bare MgO(100), surface Mg atom (bonded to 5 O; 2.2 Å below the adsorbate-free surface's top heavy atom) beside intact adsorbed TaCl5, coverage 0.71 per nm² by r²SCAN on r²SCAN+rVV10 geometries (remark: a bond of the surface opens) → atoms-in-molecules (AIM) charge on Mg in the ground state 1.66 e, QTAIM charge of Mg in the presence of the core hole, including the hole's charge 2.25 e